- elementary step Mo(CH₂CHCH₂)(CO)₂* + * → Mo(CH₂CHCH₂)(CO)* + CO* on Mo(110): RPBE//rev-vdW-DF2 (remark: this method puts whole depositions too far uphill) reaction energy with each species adsorbed separately -0.15 eV
- bare Ru(0001) slab, reaction HfCp(NMe2)3 → Hf(C5H5)(NMe2)2* + NMe2* (HfCp(NMe2)3 = (cyclopentadienyl)tris(dimethylamido)hafnium) at a full inhibitor layer of 1,3-dimethylimidazol-2-ylidene (bound by IMe → C5H7N2* + ½ H2; 3.8 per nm²), less one molecule per cell,, surface cell area 1.57 nm²: optB88-vdW//r2SCAN+rVV10 (remark: not checked against measurements; a product has no bond to the surface, and might desorb) reaction energy with the products still adsorbed, referenced to the separated reactants 0.75 eV